DFT results

Q: What does r²SCAN give for AlZr$_2$N MAX phase?
A: The ħω_p (minimum over directions) is 3.77 eV, the maximum directional plasma frequency ω$_p$,max is 4.27 eV, the Drude plasma frequency for E ∥ a is 4.27 eV, the plasma frequency for light polarized along b is 4.27 eV, the c-axis plasma frequency is 3.77 eV and the rms electron velocity at the Fermi level is 5.33 10⁵ m/s.

Task: estimate the r2SCAN+rVV10 result for the (211) surface plane of tetragonal HoTl$_9$Te$_6$ (I4/m) (remark: perhaps lowered by a distortion).
Answer: surface formation energy 0.37 J m⁻²

Task: estimate the HSE06 with spin-orbit coupling where it matters, averaged at 300 K, over all directions result for wurtzite-stannite MgCu$_2$SiSe$_4$.
Answer: avg. m$_h$* at the HSE06 level 0.74 m₀

Q: What does r²SCAN give for Bi₆IrO₁₂ (#148) (element: Bi)?
A: The electric field gradient V$_{zz}$ at the Bi site is -25.54 10²¹ V/m², the EFG asymmetry parameter η at Bi is 0.86, the C$_Q$(²⁰⁹Bi) is 260.6 MHz and the highest nuclear quadrupole resonance frequency of ²⁰⁹Bi is 40.7 MHz.

Task: estimate the r²SCAN result for the (001) surface of Fe2Co5Be (Pbam).
Answer: surface formation energy 2.42 J m⁻²

Q: What does r2SCAN+rVV10 give for the (11-3) surface of Sc5Ge2 (C2/c)?
A: The workfunction is 3.55 eV.

Task: estimate the r2SCAN+rVV10 result for rhombohedral Bi$_3$LaTe$_6$ (R3m).
Answer: mass per unit volume 7.07 g/cm³, E$_{compound}$ − E$_{competing}$ phases 50 meV per atom and E$_{coh}$ per atom 3.31 eV/atom

Task: estimate the r²SCAN result for rhombohedral Ni$_9$Mg$_2$Pr (R$\bar{3}$m) (remark: 4f moments left out).
Answer: largest local moment 0.45 μB, magnetisation μ$_{0M}$ 0.24 T, absolute value of the spin polarization at E$_F$ 51 % and energy by which FM order is favored over the best competing order 13 meV per magnetic atom

Q: What does r2SCAN+rVV10 give for the (110) surface plane of orthorhombic ThSr$_2$O$_4$ (Pbam)?
A: The ionization potential (IP) is 3.62 eV.

Task: estimate the r²SCAN result for monoclinic Ta$_3$YO$_9$ (P2$_1$).
Answer: compression modulus 148 GPa

Q: What does r2SCAN+rVV10 give for Fe$_2$SiO$_4$ olivine?
A: The magnetic moment per atom is 0.00 μB/atom.

Q: What does HSE06 give for monoclinic Cd$_2$Si$_2$As$_3$P (C2)?
A: The calculated band gap E$_g$ is 1.73 eV.

Task: estimate the the study of doping limits (r2SCAN+rVV10, against HSE06's band edges) result for orthorhombic NaP$_5$ (Pnma).
Answer: n-type Fermi-level pinning position below the conduction band edge 0.235 eV

Measurements on AlN (P63mc) find a shear modulus of 131 GPa (ceramic, average over several tests, plate impact tests). Measurements on AlN (phase not stated) find a Young's modulus of 300 GPa (ceramic, solid-phase sintered).
Q: What does r2SCAN+rVV10 give for AlN (F-43m)?
A: The shear modulus is 132 GPa and the modulus of elasticity in tension is 327 GPa.

Task: estimate the HSE06 result for Mg3Ga2Se6 (C2).
Answer: calculated minimum direct band gap 2.88 eV

Q: What does r²SCAN give for Hf7As4 (C2/m)?
A: The compression modulus is 145 GPa.